Task: estimate the DFT (PBEsol) result for the (11-20) surface plane of Al3In2P3As2 (space group R3m, No. 160) (4.0 Å thick layer).
Answer: electron affinity χ 3.77 eV

Task: estimate the DFT (PBE) result for the (110) surface of ZnO (space group F-43m) (6.5 Å film).
Answer: γ_surf 0.87 J/m2

Q: What does HSE06@PBE give for 2H-SiC (space group P6_3mc, No. 186)?
A: The theoretical widest gap in the density of states around EF is 3.176 eV and the theoretical E_LUMO − E_HOMO is 3.176 eV.
Experiment gives it a band gap of 3.3 eV (2H).

Q: What does DFT (PBE) give for the (11-20) surface plane of ordered CdS0.2Te0.8 (space group R3m, No. 160) (9.2 Å thick layer)?
A: The theoretical smallest direct gap is 1.367 eV.

Task: estimate the DFT (PBE) result for the (10-10) surface plane of Zr2TiN3 (space group P-3m1, No. 164) (11.0 Å thick layer).
Answer: average nearest-neighbour interatomic distance 2.121 Å, slab thickness between the outermost nuclei 9.796 Å and minimum atomic pair distance r_min 1.930 Å

Task: estimate the DFT (PBE) result for a neutral Pb vacancy in Li2PbIn (space group P4/mmm) (32-atom cell).
Answer: DOS near EF (about ±0.4 eV) 0.344 states/eV per atom

Q: What does DFT (PBEsol) give for Sc substituting for Ca (site 1 of 2) in Ca3MnO4 (space group C2/m) (under +0.5% of biaxial strain in the (010) plane ({110} on the underlying cubic axes), 8.33% Sc)?
A: The total spin moment per cell is 19 μB and the max. atomic spin moment ms is 4.310 μB.

Task: estimate the PET-OMat-S+D3(BJ) (machine-learned potential) result for CsSrICl2 (space group P4mm).
Answer: highest Γ-point phonon frequency of the simulation cell 227.7 cm-1

Task: estimate the DFT (PBEsol) result for Se_N in sinoite (Si2N2O) (1 of 12 replaced).
Answer: total spin moment per cell 1 μB and max. atomic spin moment ms 0.101 μB

Q: What does HSE06@PBE give for the (11-20) surface plane of ordered Ge0.25Si0.75 (space group R3m, No. 160) (H-terminated 7.8 Å slab)?
A: The electron affinity χ is 3.21 eV.

Q: What does DFT (PBEsol) give for the (110) surface of HfTiGe2Si2 (space group F222) (6.5 Å film)?
A: The average nearest-neighbour interatomic distance is 2.490 Å, the slab thickness between the outermost nuclei is 6.091 Å and the minimum atomic pair distance r_min is 2.433 Å.

Task: estimate the DFT (PBE) result for V_P^0 (site 1 of 3) in ordered In0.4Al0.6P (space group Cm, No. 8) (30-site supercell) (remark: doubtful: the moment doesn't fit the electron count, so bands are partly filled on this k-mesh).
Answer: total spin moment per cell 0.654 μB and max. atomic spin moment ms 0.043 μB

Q: What does DFT (PBE) give for Zn_i^0 in Zn2Cd4S3Se3 (space group P3m1, No. 156) (vs. pure elements, 36 atoms/cell)?
A: The E_form is 1.76 eV.

Q: What does MACE-MPA-0+D3(BJ) (machine-learned potential) give for Al2BN3 (space group Cmc21)?
A: The formation energy from the elements is -1.31 eV/atom.

Task: estimate the DFT (PBE) result for NbTaLi2O6 (space group R-3, No. 148).
Answer: elastic modulus C13 97.88 GPa, elastic modulus C33 275.5 GPa, elastic modulus C44 110.9 GPa, VRH Poisson's ratio 0.220, polycrystalline longitudinal sound velocity 6.840 km/s and transverse wave speed cT in a polycrystalline solid 4.097 km/s

Q: What does PET-MAD-S 1.6 (machine-learned potential) give for ordered MgAl0.75In0.25 (space group R-3m, No. 166)?
A: The ΘD (elastic) is 369.1 K.